1. Nb5WCN5 (Cm), neutral N vacancy (site 4 of 5), 36-atom cell: r²SCAN+D3(BJ) DOS within ~0.4 eV of E_F 0.259 states/eV per atom
2. tetragonal RuCs2Cl5Br (I4mm), neutral missing ruthenium atom (VRu), 36-atom cell: SCAN+rVV10 DOS within ~0.4 eV of E_F 0.276 states/eV per atom, degree of spin polarisation around E_F -81.68 %, total spin moment per cell 6 μB, largest on-site spin moment 1.500 μB
3. orthorhombic Ta3B4 (Immm), substitutional hafnium on the tantalum site (HfTa) (7-fold site), 1 in 15: PBEsol DOS within ~0.4 eV of E_F 0.258 states/eV per atom
4. tetragonal AlZn4Au3Ba2 (P-4m2), neutral missing aluminum atom (VAl), 40-atom cell: PBEsol DOS within ~0.4 eV of E_F 0.507 states/eV per atom
5. hexagonal SnCu3 (P63/mmc): LDA DOS within ~0.4 eV of E_F 0.255 states/eV per atom
6. TaIrSi (Pnma), Cd substituting for Ta, 1 in 8: LDA DOS within ~0.4 eV of E_F 0.397 states/eV per atom
7. monoclinic YCaS2 (C2/m): LDA DOS within ~0.4 eV of E_F 0.351 states/eV per atom
8. tetragonal AgYLaMg (P4mm), substitutional zinc on the magnesium site (ZnMg), 1 in 8: BEEF-vdW DOS within ~0.4 eV of E_F 1.036 states/eV per atom
9. Ba6PtSb2 (P31m), In substituting for Sb, 1 in 6: PBEsol DOS within ~0.4 eV of E_F 0.899 states/eV per atom
10. rhombohedral TiTa3Mg4N8 (R-3m), neutral titanium-on-magnesium antisite (TiMg) (site 1 of 2), 32-atom cell: MS1 DOS within ~0.4 eV of E_F 0.285 states/eV per atom
11. tetragonal Mo3VTa8 (I4mm): PBEsol DOS within ~0.4 eV of E_F 1.074 states/eV per atom, G_Hill 67.69 GPa, E_VRH 184.4 GPa, ω_max(Γ) of the simulation cell 231.3 1/cm, formation energy referenced to the P4/mmm phases of Ta2Mo and Ta2V 0.375 meV/atom, isotropic Poisson ratio (VRH) 0.362
12. SrIrGe3 (I4mm), neutral Sr vacancy, 25-atom cell: PBEsol DOS within ~0.4 eV of E_F 0.448 states/eV per atom
13. Ti2AlN (P63/mmc), Cr substituting for Ti, 1 in 16: HSE06 DOS within ~0.4 eV of E_F 0.304 states/eV per atom, degree of spin polarisation around E_F -4.62 %, total spin moment per cell 1.421 μB, largest on-site spin moment 2.547 μB
14. rhombohedral AlRh3La2 (R-3m), neutral aluminum-on-rhodium antisite (AlRh), 24-atom cell: MS-B86bl DOS within ~0.4 eV of E_F 0.516 states/eV per atom
15. tetragonal V2MgO4 (I41/amd), substitutional cobalt on the vanadium site (Co_V), 1 in 8: r²SCAN DOS within ~0.4 eV of E_F 0.437 states/eV per atom, degree of spin polarisation around E_F -12.91 %, total spin moment per cell 1.044 μB, largest on-site spin moment 2.598 μB
16. Cu7Si (Fm-3m), As substituting for Si, 1 in 4: GAM DOS within ~0.4 eV of E_F 0.257 states/eV per atom